Simulation summary

EAM (force field) predicts that L12 Cu3Ag (Pm-3m) (+1% biaxial strain in the (001) plane) has a cell volume per atom of 13.3 Å3/atom.
PET-MAD-S 1.6 (machine-learned potential) predicts that ordered WGe0.5Si1.5 (Cm, monoclinic) (+1% axial strain in the [001] direction) has a cell volume per atom of 13.8 Å3/atom.
DFT (r2SCAN) gives LaLuY2O6 (Pm, monoclinic) (-3% axial strain in the [010] direction) (remark: doubtful) a CBM effective mass of 1.01 m₀.
DFT (PBEsol) gives lithium niobite (P6_3/mmc, hexagonal) (+3% equibiaxial strain in (0001), other strain components zero) a mean nearest-neighbour distance of 2.154 angstrom, a shortest center-to-vertex distance in the Li coordination polyhedron of 2.157 angstrom and a distance from lithium to the furthest atom in its first coordination sphere of 2.157 angstrom.
DFT (PBE) gives Cr5AgGa3 (P6_3/mcm, hexagonal) a net magnetization of 0.64 μB/atom.
DFT (PBEsol) gives ZnCdNi4O8 (F-43m, cubic) (ferromagnetic) a DOS within ~0.4 eV of EF of 0.548 states/eV per atom, a spin polarisation of the electronic states near the Fermi level of 71.52 % and a maximum site-projected spin moment of 0.724 μ_B.
DFT (PBEsol) predicts that Ba2PbMoO6 (P4/mmm) (remark: doubtful: it includes the strain energy of another functional's geometry) has a formation energy from the elements of -2.09 eV per atom.
HSEsol predicts that a sheet of GaSe has a computed lowest direct bandgap of 2.918 eV.
MACE-MPA-0 (machine-learned potential) gives Cd4Zn2S3Se3 (P3m1, trigonal) a cell volume per atom of 26.0 Å3/atom.
EAM (force field) gives CoNiCu (P3m1, trigonal) (under biaxial strain of -1.5% in the (10-10) plane) a cell volume per atom of 11.1 Å3/atom.
DFT (PBE) gives YAl2InN4 (Cmmm, orthorhombic) a cell volume per atom of 11.6 Å3/atom.
PET-OMat-S (machine-learned potential) predicts that AgNiPI (R3m) has a bulk modulus of 60 GPa.
DFT-LDA predicts that sulvanite copper niobium sulfide (P-43m, cubic) (+2% axial strain in the [001] direction) has a hole conductivity effective mass (directional harmonic mean) of 0.743 m₀, a strain energy of 2.504 meV/atom and a σ_uniaxial (tensile > 0) of 2.048 GPa.
DFT (PBEsol) gives Ag2Ta4O11 (R-3c) a cell volume per atom of 12.1 Å3/atom.
hybrid DFT (HSE06) gives zinc monoselenide (P4/nmm, tetragonal) a computed lowest direct bandgap of 2.622 eV. When ZnSe (sphalerite, F-43m) is measured, the band gap is 2.58 eV (at Γ).
revPBE gives NbW2Mo (C2/m) (C2/m order with 67% unlike pairs) a DOS within ~0.4 eV of EF of 0.445 states/eV per atom.
DFT (PBEsol) gives copper indium selenide (C2/m, monoclinic) (using the CuInS2 cell parameters) a DOS within ~0.2 eV of EF of 0.369 states/eV per atom and a ⟨vF⟩ of 5.456 10⁵ m/s.
DFT (r2SCAN) gives CV2 (P-3m1, trigonal) a DOS within ~0.2 eV of EF of 0.412 states/eV per atom and a ⟨vF⟩ of 2.324 10⁵ m/s.
PW91 gives NaSn3 (Pm-3m) (+2.4% uniaxial strain along [001], other dimensions held) (remark: doubtful) a ⟨vF⟩ of 6.863 10⁵ m/s.
DFT (r2SCAN) gives nickel monoaluminide (C2/m, monoclinic) (under biaxial strain of +1% in the (010) plane) a cell parameter a of 11.22 angstrom, a length of lattice vector b of 2.680 angstrom, a unit-cell parameter c of 5.096 angstrom, a crystallographic density Dx of 5.771 g cm⁻³, a mean nearest-neighbour distance of 2.453 angstrom and a shortest center-to-vertex distance in the Ni coordination polyhedron of 2.446 angstrom. Experiment gives unstrained NiAl (Pm-3m) a density of 5.86 g/cm³.
LAK gives Cd3Mg4S4Se3 (R3m, rhombohedral) (under biaxial strain of +2.4% in the (11-20) plane) a computed Eg of 1.86 eV.
DFT (PBEsol) predicts that ordered Ge0.5Si0.5O2 (F-43m, cubic) has a bulk modulus of 132 GPa.
rVV10 predicts that TaVCN (R3m, rhombohedral) (using the TaNbCN cell parameters) has a DOS within ~0.2 eV of EF of 0.508 states/eV per atom and a ⟨vF⟩ of 3.994 10⁵ m/s.
DFT (PBEsol) predicts that Al4P2AsSb (Pmm2, orthorhombic) has a formation energy from the elements of -0.38 eV per atom.
DFT (r2SCAN) predicts that MoAg (R-3m, rhombohedral) (remark: doubtful) has a ⟨vF⟩ of 6.360 10⁵ m/s.
RPBE gives Hf3P2S3 (P-62m, hexagonal) (+3.6% axial strain in the [11-20] direction) a DOS within ~0.2 eV of EF of 0.138 states/eV per atom.
PW91 gives TiTa (P3m1) (at 6 GPa) a DOS within ~0.2 eV of EF of 1.397 states/eV per atom.
DFT (PBEsol) predicts that ScGaB2N4 (P-42m, tetragonal) (+1.6% axial strain in the [110] direction) has a mean strain normal to the load axis of -0.341 %.
PBE+D3(BJ) predicts that Al2B4N5Sb (P3m1, trigonal) has a cell volume per atom of 9.9 Å3/atom.
DFT (PBEsol) gives SnSSe (P-3m1, trigonal) (using the WSSe cell parameters) a DOS within ~0.2 eV of EF of 0.505 states/eV per atom.
DFT (r2SCAN) gives Ag5AsBr2 (R-3m, rhombohedral) a DOS within ~0.2 eV of EF of 0.162 states/eV per atom.
MACE-MPA-0 (machine-learned potential) gives Ga2Al4PAs5 (Cm, monoclinic) a bulk modulus of 80 GPa.